First-principles data

| formula | space group | method | average volume per atom [A^3/atom] |
|---|---|---|---|
| In2SiS5 | P-1, triclinic | r²SCAN+rVV10 | 21.7 |
| ZrTi3Mn6Cu2 | P3m1, trigonal | DFT (r2SCAN) | 15.3 |
| Cd2BeO3 | P-42_1m, tetragonal | DFT (r2SCAN) | 11.4 |
| YCoGaTe5 | P1, triclinic | r²SCAN+rVV10 | 29.6 |